DFT results

compound  symmetry  theory  hole effective mass (harmonic mean over directions) [m_e]
trigonal Cs1 Rb1 Se1 Te1  P3m1  MS1  2.130